DFT results

| Formula | System | Functional | Remark | Result |
|---|---|---|---|---|
| B-doped Si (Fd-3m, 7.7×10²⁰ cm⁻³, 1.56 at.% substitutional B) | neutral dopants in a periodic supercell, undoped r2SCAN lattice parameters, without SOC | LAK on r²SCAN geometries | not checked against measurements | rigid-band EV − EF of the undoped host at the same hole density 0.254 eV; DOS(EF) of the pristine host under equivalent rigid-band hole doping 4.8e+21 per eV per cm³ |
| B-doped Ge (Fd-3m, 6.8×10²⁰ cm⁻³, 1.56 at.% substitutional B) | neutral dopants on a regular lattice, r2SCAN cell of the dopant-free crystal, SOC off, L valley used for the CBM | LAK on r²SCAN geometries | not checked against measurements | rigid-band EV − EF of the undoped host at the same hole density 0.322 eV; DOS(EF) of the pristine host under equivalent rigid-band hole doping 3.5e+21 per eV per cm³ |
| GaAs:Be (F-43m, [Be] = 1.4×10²¹ cm⁻³, 6.25% of the Ga sublattice) | neutral dopants in a periodic supercell, undoped r2SCAN lattice parameters, without SOC | LAK on r²SCAN geometries | not checked against measurements | rigid-band EV − EF of the undoped host at the same hole density 0.342 eV; DOS(EF) of the pristine host under equivalent rigid-band hole doping 6.5e+21 per eV per cm³ |
| Ga-substituted 4H-SiC (P63mc, 2.78% of Si atoms replaced, dopant density 1.3×10²¹ cm⁻³) | ordered neutral h-site dopants, 4 C neighbors, undoped-host lattice (r2SCAN), site sym. 3m, w/o SOC | DFT (r2SCAN) | not checked against measurements; another form is close in energy, and other methods may prefer it | rigid-band EV − EF of the undoped host at the same hole density 0.197 eV; DOS(EF) of the pristine host under equivalent rigid-band hole doping 1e+22 per eV per cm³ |
| As-substituted 2H-MoS2 (P63/mmc, 6.25% of the S sublattice, 2.3×10²¹ dopants/cm³) | bulk layered material, ordered neutral dopants, lattice constants fixed at pristine r2SCAN+rVV10 values, SOC neglected | LAK on r²SCAN+rVV10 geometries | not checked against measurements | rigid-band EV − EF of the undoped host at the same hole density 0.719 eV; DOS(EF) of the pristine host under equivalent rigid-band hole doping 8e+21 per eV per cm³ |
| F-43m InP host with cadmium incorporated at 3.12% of the indium lattice positions (6.1×10²⁰ cm⁻³) | periodically repeated neutral impurity, at the pure host's r2SCAN+rVV10 lattice constants, SOC not included | HSE06 on r²SCAN geometries | not checked against measurements | hole Fermi energy measured down from the top of the valence band 0.178 eV; Fermi level position below the conduction band minimum 1.536 eV |
| 3C-SiC (F-43m) containing 3.0×10²¹ cm⁻³ of substitutional Ga_Si (6.25% of the Si sublattice) | neutral dopants in a periodic supercell, undoped r2SCAN lattice parameters, without SOC | LAK on r²SCAN geometries | not checked against measurements | rigid-band EV − EF of the undoped host at the same hole density 0.267 eV; DOS(EF) of the pristine host under equivalent rigid-band hole doping 1.6e+22 per eV per cm³ |
| InP (F-43m) with Si on 3.7% of the P sites (7.3×10²⁰ cm⁻³) | periodic array of neutral dopants, at the undoped r2SCAN+rVV10 lattice, no spin-orbit coupling | DFT (r2SCAN) | not checked against measurements | hole Fermi energy (Ev − EF) with the acceptors replaced by host atoms and their holes compensated by jellium 0.195 eV |
| F-43m GaAs host with cadmium incorporated at 3.12% of the gallium lattice positions (6.9×10²⁰ cm⁻³) | neutral dopants in a periodic supercell, undoped r2SCAN lattice parameters, without SOC | LAK on r²SCAN geometries | not checked against measurements | rigid-band EV − EF of the undoped host at the same hole density 0.222 eV; DOS(EF) of the pristine host under equivalent rigid-band hole doping 4.9e+21 per eV per cm³ |
| Si3Ge (P-4m2) with In on 6.25% of the Ge sites (7.5×10²⁰ cm⁻³) | ordered alloy, periodic array of neutral dopants, at the undoped r2SCAN lattice, no spin-orbit coupling | HSE06 on r²SCAN geometries | not checked against measurements | rigid-band EV − EF of the undoped host at the same hole density 0.277 eV; DOS(EF) of the pristine host under equivalent rigid-band hole doping 4.4e+21 per eV per cm³ |
| 2H-WSe2 (P63/mmc) with V on 2% of the W sites (3.2×10²⁰ cm⁻³) | bulk layered crystal, periodic array of neutral dopants, at the undoped r2SCAN+rVV10 lattice, no spin-orbit coupling | LAK on r²SCAN+rVV10 geometries | not checked against measurements | rigid-band EV − EF of the undoped host at the same hole density 0.207 eV; DOS(EF) of the pristine host under equivalent rigid-band hole doping 2.4e+21 per eV per cm³ |
| 2H-WSe2 (space group P63/mmc) with As replacing 2.08% of the Se atoms (6.7×10²⁰ cm⁻³) | bulk layered material, ordered neutral dopants, lattice constants fixed at pristine r2SCAN+rVV10 values, SOC neglected | r²SCAN on r²SCAN+rVV10 geometries | not checked against measurements; the sampled k-points may miss some valleys | hole Fermi energy (Ev − EF) with the acceptors replaced by host atoms and their holes compensated by jellium 0.293 eV |